First-principles data

Crystal; Space group; Case; Theory; Remark; Result; observed
tetragonal Ba₄Mg₃; No. 139; -; DFT (PBEsol); -; density of states within about 0.4 eV of the Fermi energy 1.031 states/eV per atom; -
rhombohedral ordered WS₁.₅Se₀.₅; No. 160; -; PET-MAD-S 1.6+D3(BJ) (machine-learned potential); -; "Hill-averaged shear modulus GH 42.75 GPa; VRH-averaged elastic modulus E 105.1 GPa; Hill-averaged Poisson ratio 0.230"; -
Ti2CoCuAl4; R-3m; neutral Al vacancy (8-fold site), 32-atom cell; DFT (PBEsol); -; "density of states within about 0.4 eV of the Fermi energy 0.721 states/eV per atom; spin polarization ratio near the Fermi energy 9.76 %; cell spin magnetic moment 2.148 μ_B; max. atomic spin moment ms 0.559 μ_B"; -
In4GaP5; I-4m2; (100) surface, 8.2 Å film; r2SCAN meta-GGA; -; computed E_gap 1.54 eV; bulk Ga0.2In0.8P (alloy, F-43m): band gap = 1.54 eV (single crystal, 300 K, direct, absorption)
triclinic YAsS₄; No. 2; freestanding sheet, 1 monolayer; HSE12; -; valence band maximum below the vacuum level 7.65 eV; -
trigonal ScZrSi; No. 157; Ge incorporated on the Si sublattice (next to 6 Sc and 3 Zr), site fraction 1/18; r²SCAN-L; -; density of states within about 0.4 eV of the Fermi energy 1.060 states/eV per atom; -
trigonal ScZrN; No. 156; P incorporated on the N sublattice, site fraction 1/9; SevenNet-0 (machine-learned potential); -; ΔE_sub 1.95 eV; -
Ba2SrPd; Immm; -; r²SCAN+SOC; doubtful; mean magnitude of the group velocity on the Fermi surface 2.891 10⁵ m/s; -
wurtzite CuH (112̄0) surface; -; film thickness 7.1 Å; rSCAN; -; electron affinity (EA) 3.69 eV; -
Hf₂CuGe; -; (010) thin film, thickness: approx. 8 Å, indexing: ordered cell; HSE06 hybrid DFT; -; computed E_gap 0.00 eV; -
triclinic V₂Se₃SN₆Cl₄; No. 1; -; M05; -; computed E_gap 2.27 eV; -
hexagonal HfAuAl (112̄0) surface; No. 187; film thickness 4.4 Å; DFT (PBEsol); -; workfunction 4.55 eV; -